Simulation summary

Within r²SCAN, the (010) facet of scandium bismuth sulfide (Sc<sub>3</sub>BiS<sub>6</sub>) (P2<sub>1</sub>/m) (3.8 Å film) is found to have an ionization energy of 6.53 eV.